## rhombohedral Rb5AgSb2 (R-3m, no. 166), neutral Ag monovacancy (VAg), 32-atom host supercell
PBEsol+D3(BJ) results
net spin moment of the cell: 0.990 μB
largest spin moment on one atom: 0.348 μB

## hexagonal Fe6BGe2 (P-62m, no. 189), neutral Fe monovacancy (VFe) (13-fold site), relative to the pure elements, supercell of 27 atoms
vdW-DF-cx results
remark: doubtful: it includes the strain energy of another functional's geometry
formation energy: 0.84 eV

## (100)-oriented tetragonal LaRuAsO surface (P4/nmm, no. 129), 4.1 Å thick
HSE06 results
ionization potential: 4.31 eV

## (100)-oriented tetragonal Cs2RhF4Cl2 surface (I4/mmm, no. 139), 10.4 Å thick
SevenNet-l3i5 (machine-learned potential) results
surface energy: 0.13 J/m²

## tetragonal Ba3PdO4 (I4/mmm, no. 139)
TASK results
median energy of the optical transitions: 7.981 eV

## triclinic SnPbCd2Br4I4 (P-1, no. 2)
SevenNet-l3i5 (machine-learned potential) results
remark: doubtful: it includes the strain energy of another functional's geometry
formation energy: -0.81 eV per atom

## (101)-oriented tetragonal Sr3Au2Sn surface (P4/mmm, no. 123), 10.8 Å thick
PBEsol results
density of states within about 0.2 eV of the Fermi level: 0.517 states/eV per atom

## (101)-oriented tetragonal WCo3Al2 surface (P4/mmm, no. 123), 7.9 Å thick
optB88-vdW results
work function: 4.07 eV